Simulation summary

formula, case, functional, remark, initial-state In 1s core-level binding energy shift relative to the In average in the defect-free film [eV], change in the atom's initial-state In 1s binding energy on introducing the defect [eV]
non-crystalline InGaZnO4 formed by cooling at 270 kelvin per picosecond, "In atom (bonded to 6 O; 2.25 Å from the defect) at an O vacancy (charge 0; the missing O was bonded to 1 In, 1 Ga and 2 Zn; nearest metals Ga at 1.5 Å, Zn at 1.8 Å, In at 2.3 Å, Zn at 2.6 Å and Ga at 3.4 Å)", DFT (r2SCAN), not checked against measurements; a learned potential made the glass; the structure isn't a minimum in HSE06; includes a lasting rearrangement of the glass; with the core hole its sign may differ, 0.15, 0.21
amorphous oxide with a metal composition of In:Ga:Zn = 2:1:1, "In atom (bonded to 6 O; 3.71 Å from the defect) at an O vacancy (charge 0; the missing O was bonded to 2 In, 1 Ga and 1 Zn; nearest metals Ga at 1.7 Å, In at 2.0 Å, In at 2.2 Å, Zn at 2.2 Å and Zn at 3.1 Å)", DFT (r2SCAN), not checked against measurements; a learned potential made the glass; it may ionize in a larger cell; with the core hole its sign may differ, -0.05, 0.03
amorphous In2O3, "In atom (bonded to 6 O; 2.84 Å from the defect) at interstitial H (charge -1; as a hydroxyl; nearest metals In at 2.6 Å, In at 2.7 Å, In at 2.8 Å, In at 2.8 Å and In at 3.1 Å)", DFT (r2SCAN), "not checked against measurements; a learned potential made the glass; it may ionize in a larger cell; metals trap two of the electrons, and in HSE06 such forms are almost never as stable as charge +1; includes a lasting rearrangement of the glass; without the cell's charged background, about 0.2 eV higher per unit of positive charge; with the core hole its sign may differ", 0.28, 0.18
"indium gallium oxide (amorphous, 3 In per 1 Ga)", "In atom (bonded to 6 O; 3.40 Å from the defect) at interstitial H (charge -1; as H on metal; nearest metals In at 1.7 Å, Ga at 2.3 Å, In at 3.0 Å, Ga at 3.2 Å and Ga at 3.2 Å)", DFT (r2SCAN), "not checked against measurements; a learned potential made the glass; the structure isn't a minimum in HSE06; usually not the lowest form at this charge; includes a lasting rearrangement of the glass; without the cell's charged background, about 0.2 eV higher per unit of positive charge; with the core hole its sign may differ", -0.04, -0.23
amorphous oxide with a metal composition of In:Ga:Zn = 4:2:3, "In atom (bonded to 5 O; 3.74 Å from the defect) at interstitial H (charge -1; as a hydroxyl; nearest metals Zn at 2.5 Å, In at 2.5 Å, In at 2.5 Å, In at 2.7 Å and Zn at 2.9 Å)", DFT (r2SCAN), "not checked against measurements; a learned potential made the glass; it may ionize in a larger cell; metals trap two of the electrons, and in HSE06 such forms are almost never as stable as charge +1; without the cell's charged background, about 0.2 eV higher per unit of positive charge; with the core hole its sign may differ", 0.12, -0.01
amorphous oxide with a metal composition of In:Ga:Zn = 3:1:1, "In atom (bonded to 6 O; 3.91 Å from the defect) at interstitial H (charge -1; as H on metal; nearest metals In at 1.9 Å, In at 2.1 Å, In at 2.9 Å, In at 3.2 Å and In at 3.7 Å)", DFT (r2SCAN), "not checked against measurements; a learned potential made the glass; usually not the lowest form at this charge; includes a lasting rearrangement of the glass; without the cell's charged background, about 0.2 eV higher per unit of positive charge; with the core hole its sign may differ", -0.13, -0.42